With DFT-PBEsol, we obtain for the MnP-type NiSi(100) surface [Pnma, No. 62] (film 10.1 angstroms in thickness) an electronic density of states near the Fermi level (within about 0.2 eV) of 0.421 states/eV per atom.

With DFT-PBE, we obtain for the LiYAlSi₂(100) surface [Imm2, No. 44] (film 8.1 angstroms in thickness) (remark: doubtful) an electronic density of states near the Fermi level (within about 0.2 eV) of 0.309 states/eV per atom.

With PW91, we obtain for TiTaSi₂ [Immm, No. 71] an electronic density of states near the Fermi level (within about 0.2 eV) of 0.480 states/eV per atom and a Fermi velocity averaged over the Fermi surface of 5.411 10⁵ m/s.

Calculations on the theta-CuGa₂(001) surface (film 11.5 angstroms in thickness) with DFT-PBEsol yield an electronic density of states near the Fermi level (within about 0.2 eV) of 0.392 states/eV per atom.

Calculations on the TiVSi₄(010) surface [Amm2, No. 38] (film 7.0 angstroms in thickness) with AM05 yield an electronic density of states near the Fermi level (within about 0.2 eV) of 0.525 states/eV per atom.

Calculations on MoReSe₄ [Cm, No. 8] with DFT (LDA) yield an electronic density of states near the Fermi level (within about 0.2 eV) of 0.409 states/eV per atom.

Calculations on the WGeSi(110) surface [I4mm, No. 107] (film 11.6 angstroms in thickness) with DFT-r2SCAN yield an electronic density of states near the Fermi level (within about 0.2 eV) of 0.570 states/eV per atom.

Calculations on tetragonal WSi2 [I4/mmm] with DFT-r2SCAN (remark: doubtful) yield an electronic density of states near the Fermi level (within about 0.2 eV) of 0.070 states/eV per atom.

With DFT-PBE, we obtain for TaW [P2/m, No. 10] an electronic density of states near the Fermi level (within about 0.2 eV) of 0.772 states/eV per atom.

With DFT-PBE, we obtain for the RuAl₂(10-10) surface [P-3m1, No. 164] (film 14.8 angstroms in thickness) (remark: doubtful) an electronic density of states near the Fermi level (within about 0.2 eV) of 0.589 states/eV per atom.

Calculations on the YPt₂Si₂(100) surface [P4/nmm, No. 129] (film 4.2 angstroms in thickness) with DFT-PBEsol yield an electronic density of states near the Fermi level (within about 0.2 eV) of 0.573 states/eV per atom.

With DFT-PBEsol, we obtain for a (100) film of Co4Pd3 (about 10 Å thick ({211} on the underlying cubic axes), with Pt for the outermost Pd) an electronic density of states near the Fermi level (within about 0.2 eV) of 1.092 states/eV per atom, an electron spin polarization in an energy window around E_F of -67.05 % and a largest atomic spin magnetic moment of 1.947 μ_B.

With DFT-PBEsol, we obtain for TaNb₂C₃ [Immm, No. 71] an electronic density of states near the Fermi level (within about 0.2 eV) of 0.330 states/eV per atom.

Calculations on the (10-10) surface of MnNiTe2 [P-3m1] (13.9 Å film) with DFT-PBEsol yield an electronic density of states near the Fermi level (within about 0.2 eV) of 0.541 states/eV per atom, an electron spin polarization in an energy window around E_F of 9.87 % and a largest atomic spin magnetic moment of 3.521 μ_B.

With WC, we obtain for CoRhAl4 [R-3m] an electronic density of states near the Fermi level (within about 0.2 eV) of 0.500 states/eV per atom.

With r2SCAN+rVV10, we obtain for a two-dimensional crystal of SnSiTe [P4/nmm, No. 129] (1 ML) an electronic density of states near the Fermi level (within about 0.2 eV) of 0.400 states/eV per atom.

With DFT-r2SCAN, we obtain for Ta₃NbC₄ [C2/m, No. 12] an electronic density of states near the Fermi level (within about 0.2 eV) of 0.327 states/eV per atom.

Calculations on a (001) thin film of TiRuGe (thickness ≈ 12 Å, indices referred to the ordered cell, W substituted for the outermost Ti) with DFT (LDA) yield an electronic density of states near the Fermi level (within about 0.2 eV) of 0.812 states/eV per atom.

Calculations on the BaMgSi(100) surface [P4/nmm, No. 129] (film 9.2 angstroms in thickness) with WC yield an electronic density of states near the Fermi level (within about 0.2 eV) of 0.250 states/eV per atom.

Calculations on a (001) film of Cu2Sb (about 12 Å thick, with As for the outermost Sb) with DFT-PBEsol yield an electronic density of states near the Fermi level (within about 0.2 eV) of 0.449 states/eV per atom.

Calculations on Sr2N [R-3m] with DFT-PBE yield an electronic density of states near the Fermi level (within about 0.2 eV) of 0.321 states/eV per atom and a Fermi velocity averaged over the Fermi surface of 4.651 10⁵ m/s.

With DFT-PBE, we obtain for the (10-10) surface of NiAs-type BiNi [P63/mmc] (10.7 Å film) an electronic density of states near the Fermi level (within about 0.2 eV) of 0.678 states/eV per atom.

With r2SCAN+rVV10, we obtain for Ni₂PI [Pmn2₁, No. 31] an electronic density of states near the Fermi level (within about 0.2 eV) of 0.539 states/eV per atom.

Calculations on the LaB₆(111) surface [Pm-3m, No. 221] (film 9.5 angstroms in thickness) with DFT (LDA) yield an electronic density of states near the Fermi level (within about 0.2 eV) of 0.086 states/eV per atom.